First-principles data

1. amorphous oxide with a metal composition of In:Ga:Zn = 3:2:1, O atom (neighbours In at 2.06 Å (which has 5 O), In at 2.07 Å (5 O), In at 2.15 Å (6 O)), melt-quench model no. 8, without defects, 1 eV smearing, energy calibration from the experimental ZnO peak position: r2SCAN with a full core hole (remark: not checked against measurements; a learned potential made the glass) peak cross-section of the O K-edge absorption (1st of 4 peaks) 0.84 Mb, peak cross-section of the O K-edge absorption (2nd of 4 peaks) 0.79 Mb, peak cross-section of the O K-edge absorption (3rd of 4 peaks) 0.64 Mb, peak cross-section of the O K-edge absorption (4th of 4 peaks) 0.36 Mb
2. amorphous InGaZnO4 (cooled at 270 K/ps), O atom (neighbours Zn at 1.96 Å (which has 4 O), Zn at 2.02 Å (4 O), Zn at 2.06 Å (4 O), In at 2.22 Å (5 O)), defect-free, quenched sample 6, 1 eV broadening, energy scale calibrated to ZnO's measured peak: r2SCAN with half a core hole (remark: not checked against measurements; a learned potential made the glass) peak cross-section of the O K-edge absorption (1st of 3 peaks) 1.29 Mb, peak cross-section of the O K-edge absorption (2nd of 3 peaks) 0.78 Mb, peak cross-section of the O K-edge absorption (3rd of 3 peaks) 0.52 Mb